PW91 gives O substituting for C (site 1 of 3) in SnC (P3m1) (1 in 12) a N(E) within ~0.4 eV of E$_{F}$ of 0.132 states/eV per atom. DFT-r2SCAN predicts that Zr2Ti2GaAl3 (P2/m) has a N(E) within ~0.4 eV of E$_{F}$ of 0.713 states/eV per atom and a formation energy referenced to the Pmmm phases of Ti$_{4}$GaAl$_{3}$ and Zr$_{4}$GaAl$_{3}$ of 39.20 meV atom⁻¹.